With DFT (PBEsol), we obtain for Y-substituted polar orthorhombic HfO2 with Y on 6.25% of cation sites and 1.56% of the O sites vacant to compensate it ((001) layer under equibiaxial strain of -2%, one Hf30Y2O63 special quasi-random cell, domain-wall-free switching with interchange of spacer and polar sublayers) (remark: not checked against measurements) an energy barrier to polarisation reversal, ΔEb of 63.8 meV per formula unit, an E_reversed − E_initial (dopants fixed in place) of 22.8 meV per formula unit and a spontaneous polarisation along c, taken as half the switched charge of 54.7 μC cm⁻².

With rev-vdW-DF2, we obtain for the reaction SiCl2I2* → SiClI2* + Cl* on Co/Si-terminated CoSi2(110) (remark: not checked against measurements) a reaction energy relative to isolated adsorbed species, without coadsorbate interactions of -1.14 eV.

With optB86b-vdW, we obtain for a monolayer of BN atop a polar Al2Se3 monolayer isostructural with α-In2Se3 (√7×√7 on √3×√3 cells, rotated by 11°, the polar layer strained to fit, as the polar layer's dipole switches from away from BN to toward it) (remark: not checked against measurements; sensitive to the choice of valence shells) a change in areal energy density of 0.28 meV/Å².

Calculations on Al/Ta co-substituted Hf0.5Zr0.5O2 (monoclinic, P21/c) with cation fractions of 6.25% and 6.25%, respectively (on a (001) polar-phase template at -2% epitaxial strain, in its own energetically favored orientation, one Hf14Zr14Al2Ta2O64 quasirandom configuration) with HSE06 on r²SCAN+rVV10 geometries (remark: not checked against measurements) yield an E_HOMO − E_HOMO(polar Pca2_1 film), anion-aligned of -0.06 eV and a conduction-band-minimum shift from the polar Pca21 film's value, anion-aligned of -0.20 eV.

Calculations on the reactant complex of the gas-phase abstraction Pt(CH3)3Cp + Cl → Pt(CH2)(CH3)2Cp + HCl (doublet state) with ωB97M-V//ωB97X-D3(BJ) (remark: not checked against measurements) yield a relative enthalpy at 298 K (vs. separated reactants) of -110.8 kJ/mol.

Calculations on F on O's site next to Ti on Hf's site in monoclinic HfO2 in P21/c (charge -1, spin 1, on the O site with 3 Hf at a mean 2.08 Å, about C1 symmetry, nucleus: O with 3 Hf at 2.09 to 2.18 Å and 1 Ti at 2.21 Å, 2.21 Å from the atom with the most spin) with r²SCAN on HSE06 geometries yield a ¹⁷O quadrupole coupling constant of -0.73 MHz and an integrated spin magnetization in the atom's Voronoi volume of 0.035 electrons.

Calculations on the W–Ga complex (WHf–GaHf) in ZrHfO4 in #7 (polar orthorhombic phase, Hf and Zr in alternate (001) planes, charge -2, spin 3/2, about C1 symmetry, nucleus: O with 1 Hf at 2.03 Å and 2 Zr at 2.03 to 2.15 Å, 2.86 Å from the atom with the most spin) with r²SCAN on HSE06 geometries (remark: in a test radical the isotropic part was over 25% off the all-electron value) yield a ¹⁷O isotropic hyperfine coupling constant of -9.01 MHz and an axial component of the ¹⁷O hyperfine tensor, (A∥ − A_iso)/2 of -0.96 MHz.

Calculations on cubic ZnS (F-43m) with Br on 6.25% of the S sites (1.6×10²¹ cm⁻³) (periodic array of neutral dopants, at the undoped r2SCAN lattice, no spin-orbit coupling) with LAK on r²SCAN geometries (remark: the same calculation in HSE06 missed its lab check) yield a calculated doped-minus-undoped band gap difference using the host-like band edges of 0.007 eV.

With r²SCAN+rVV10, we obtain for the reaction O-Ta(NMe2)4* + H2O → O-Ta(NMe2)3(OH)* + HNMe2 (co-reactant's ligand exchange; following O-H* + Ta(NMe2)5 → O-Ta(NMe2)4* + HNMe2; the grafted Ta is bonded to two O of the surface) on hydroxylated monoclinic ZrO2(001), with 7.5 bridging OH per nm² (1.07 nm² cell) (remark: the saddle covers only a later part of the step) a change in outward dipole moment per cell from the initial surface to the transition state of 0.18 e Å.

With PBEsol ΔSCF on r²SCAN+rVV10 geometries, we obtain for a C atom (in C8H12Pt; bonded to H, 2 C and Pt) of reacted Pt(MeCp)Me3 (split into C8H12Pt (on Al and Ru), CH3 (on Al and Ru) and H (on Ru)) on clean RuAl(110) (at a coverage of 1.00/nm²) (remark: not checked against measurements; other products may be lower) a core-level C 1s binding-energy shift (relative to C bonded to H, 2 C and Pt in gaseous Pt(MeCp)Me3, a mean over 2 such atoms, after adding the adsorbate-free surface's work function) of -1.45 eV.

With RPBE, we obtain for a regular Si-O bond near the interface of HfO2/nitrided SiO2 on Si(001) (1.4 Å into the amorphous SiO2 from interface 2, the first interface of SiO2 with HfO2, total charge 0, reaction: Si-O + H2 → Si-H + H-O) (remark: one path at one site in one model; an end point may not be fully relaxed; not checked against measurements) a reverse barrier of 0.58 eV.

With r²SCAN+rVV10//rev-vdW-DF2, we obtain for atomic H on Ni2Si(100) (δ phase, axes b < a < c, Ni-terminated) precovered with 6.7 I per square nanometre (slab area 1.05 × 10⁻¹⁴ cm² per cell) (remark: the same calculation in rev-vdW-DF2 missed its lab check on clean surfaces) a formation energy relative to H2(g) of -0.26 eV and a change in E_ads with respect to the pristine surface (positive = less strongly bound) of 0.08 eV.

Calculations on La on In's site in InAl3P4 in P-43m (an ordered alloy) with DD-RSH-CAM yield a most positive thermodynamically stable charge state of 1 e and a lowest stable charge state q of 0.00 e.

With HSE06 on r²SCAN geometries, we obtain for ZnSe (F-43m) with Li on 6.25% of the Zn sites (1.4×10²¹ cm⁻³) (periodic array of neutral dopants, at the undoped r2SCAN lattice, no spin-orbit coupling) (remark: not checked against measurements) a number of mobile holes per impurity atom of 1 and a calculated undoped host band gap of 2.377 eV.

Calculations on Ca+Zr co-substituted Al0.75Sc0.25N in the zinc blende structure (cation site fractions: Ca 8.33%, Zr 8.33%) (zero pressure, one Al28Sc12Zr4Ca4N48 SQS) with DFT (r2SCAN) (remark: not checked against measurements) yield an E − Ewz of 125.1 meV per formula unit.

With hybrid DFT (HSE06), we obtain for substitutional Cl on the N site (ClN) in AlN (N↑ − N↓ equivalent to 1 μB at q = +1 and 0 μB at q = 0, higher-lying local minimum at q = 0) (remark: such values missed their lab check) a structural relaxation energy of the q = +1 state from the atomic positions of the q = 0 state of 1.15 eV, a Huang–Rhys factor for lattice relaxation after the charge-state change 0 → +1, evaluated in charge state +1 of 18, an accepting-mode phonon energy ħΩ for charge state +1, along the +1/0 configuration coordinate of 58 meV, a structural relaxation energy of the q = 0 state from the atomic positions of the q = +1 state of 0.87 eV, a Huang–Rhys factor for lattice relaxation after the charge-state change +1 → 0, evaluated in charge state 0 of 13 and an accepting-mode phonon energy ħΩ for charge state 0, along the +1/0 configuration coordinate of 60 meV.

With r²SCAN-D4/SMD//B3LYP-D4, we obtain for the cleavage of the W–O bond by aqueous F⁻ in the WO2(OH)-OWO2OH cluster model of WO3 (no explicit water beyond the model, etchant concentration 1 mol·L⁻¹, initial binding of the new group at the metal) (remark: this method missed its lab check; the change with temperature is unreliable; the metal has fewer neighbors than in many solids, so may react far more easily than its film; the metal may hold too few waters; with so few waters the barrier may be far off; ωB97M-V's barriers on metals are below measured ones; forms with a further bridge, which can be much lower, were left out) a decadic logarithm of the Eyring–Polanyi rate per bond in s⁻¹ at 80 °C with etchant at 1 mol dm⁻³ of 9.4.

Calculations on Sn_6/Ge(100)-p(2×2), clean, asymmetric dimers (prior to any reaction with the substrate) with rev-vdW-DF2 (remark: the same calculation in r2SCAN+rVV10 missed its lab check; may include a change of the surface itself; a larger cell may hold a lower, longer shape; rests on an intact structure that is metastable against reacting with the surface; the flat form isn't level) yield a heaped or upright minus flat-lying energy difference of 0.45 eV.

With r²SCAN+rVV10, we obtain for the reaction Si-C + H2S → Si-SH + H-C of one molecule with one Si-C bond in organosilicate glass (SiCOH) with CH2 as a quarter of its bridges (modelled as Si32C16O48H32) (at one 1.85 Å bond picked for a low transition state, with the attacked Si bonded to 2 O and 2 C, and the leaving C to 2 H and 2 Si at angles of 106°, 111° and 114° to the bond, with the molecule beside it, before it reacts) (remark: the glass is a bond-switching model) a q_Bader(attacked Si) of 3.03 e, a QTAIM charge of the leaving C atom of -1.47 e, a partial charge (Bader) on the molecule's S of 0.03 e and a Bader charge of the transferred hydrogen of 0.00 e.

With PBEsol + Kubo-Greenwood, we obtain for Cl randomly substituted for Si in RuSi in #221 (c = 6.1/100 per lattice site, or 12% relative to Si sites only, static ions, directional average) a residual electrical resistivity of 86.9 μΩ-cm and a ratio of residual resistivity ρ0 to defect content of 14 μΩ cm per % of sites.

Calculations on the binding of Br⁻ to [ZnBr(H2O)5]⁺ in water to give [ZnBr2(H2O)2] and 3 H2O with ωB97M-V/SMD//B3LYP-D4 with 12 explicit outer waters (remark: this method missed its lab check; the method's mean absolute error on like measurements is 2.5 log units; a structure keeps a stray imaginary mode) yield a common logarithm of the equilibrium binding constant at 25 °C of 0.8 and a standard-state reaction Gibbs free energy (25 °C) of -4.5 kJ/mol.

Calculations on an In atom (bonded to 5 O; 3.42 Å from the defect) at interstitial H (charge -1; as a hydroxyl; nearest metals Ga at 2.2 Å, In at 2.6 Å, Ga at 2.8 Å, Ga at 2.8 Å and Ga at 3.1 Å) in amorphous oxide of In and Ga in the atomic ratio 1:5 with LAK on r²SCAN geometries (remark: such values missed their lab check, which had only other elements; a learned potential made the glass; metals trap two of the electrons, and in HSE06 such forms are almost never as stable as charge +1; includes a lasting rearrangement of the glass) yield a ¹¹⁵In C_Q of -296 MHz.

With DFT (PBEsol), we obtain for w-AlN with 6.25% O on the anion sublattice and 2.08% compensating vacancies on the cation sublattice ((0001) film at +1% biaxial strain, Al47N45O3 cell, lowest unconstrained path found for polarization reversal in 48 formula units) (remark: not checked against measurements) an energy barrier to polarisation reversal, ΔEb of 77.2 meV per formula unit.

With binary-encounter-Bethe (BEB) theory on G0W0 levels//ωB97X-D3(BJ), we obtain for gaseous GaCl2(PH3) (name: dichloro(phosphine)gallium) (remark: not checked against measurements) a total electron-impact ionization cross section at 70 eV of 15.2 Å², a total electron-impact ionization cross section at 100 eV of 14.4 Å², a total electron-impact ionization cross section at 200 eV of 11.2 Å², a total electron-impact ionization cross section at 500 eV of 6.60 Å² and a total electron-impact ionization cross section at 1000 eV of 4.06 Å².